{"compound": "Al2 Co1 Cu1 (110) surface", "space_group": "P4/mmm", "system": "8.0 Å thick film", "method": "rev-vdW-DF2", "work function Φ [eV]": 4.9}
{"compound": "monoclinic Ni3Se4 (110) surface", "system": "6.9 Å thick film", "method": "PBEsol", "work function Φ [eV]": 4.9}